First-principles data

With r²SCAN, we obtain for CuBTe2 (I-42d) (remark: doubtful: it includes the strain energy of another functional's geometry) a ΔH_f of 0.10 eV/atom.
With SCAN+rVV10, we obtain for FeGa2Te4 (P-42m) (remark: not the ground state) a ΔH_f of -0.21 eV/atom.
With PET-OMat-S (machine-learned potential), we obtain for BaGa2Sb (P4mm) a ΔH_f of -0.46 eV/atom.
Calculations on MgPtO3 (Cmcm) with r²SCAN yield a ΔH_f of -1.55 eV/atom.